Calculated properties

| compound | space group | case | method | remark | result |
|---|---|---|---|---|---|
| RhPd8 | I4/mmm | (110) surface, 11.6 Å film | DFT-HSE06 | doubtful: it includes the strain energy of another functional's geometry | specific surface energy 1.4 J/m^2 |
| rhombohedral cadmium metastannate | - | silicon substituting for oxygen, 1 in 24 | DFT-r2SCAN | - | c lattice constant 15.09 Å; average distance from the dopant site to its 3 nearest neighbors 1.950 Å; lattice volume change on a per-atom basis 5.866 % |
| CoSn4 | No. 125 | (100) slab, 6.2 Å film | r2SCAN+SOC | - | specific surface energy 0.3 J/m^2 |
| ScNb2O6 | No. 14 | (001) slab, 5.7 Å film | DFT-r2SCAN | - | work function φ 4.8 eV |
| thallium(I) astatide | No. 225 | (001) slab, 10.5 Å film | DFT-HSE06 | - | calculated E_gap 2.6 eV |
| SiSnBi | No. 8 | - | DFT-HSE06 | doubtful | density of states within about 0.4 eV of the Fermi energy 0.384 states/eV per atom |
| Ag5Cu4 | No. 42 | (010) slab, 17.6 Å film | SCAN+rVV10 | - | density of states within about 0.2 eV of the Fermi energy 0.252 states/eV per atom |
| Nb2IrSi2 | No. 12 | aluminum substituting for silicon (next to 1 Ir, 7 Nb and 1 Si), 1 in 12 | DFT-r2SCAN | - | density of states within about 0.4 eV of the Fermi energy 0.444 states/eV per atom |
| Zr2TaC2N | No. 156 | (11-20) slab, 8.1 Å film | DFT-PBEsol | - | specific surface energy 3.2 J/m^2 |
| YSc4In3N8 | No. 8 | - | DD-RSH-CAM | - | calculated max. energy gap near EF 2.711 eV; calculated E_LUMO − E_HOMO 2.711 eV |
| Sr2Ni4Ga3Sn | C222 | Zn substituting for Ni (site 2 of 3), 1 in 12 | MS-B86bl | doubtful: it includes the strain energy of another functional's geometry | substitution energy E_sub 0.2 eV |
| TaTiMn4Al2 | No. 123 | - | DFT-PBEsol | - | ΔH_mix relative to TiMn2Al (Fm-3m) and TaMn2Al (Fm-3m) 0.464 meV/atom |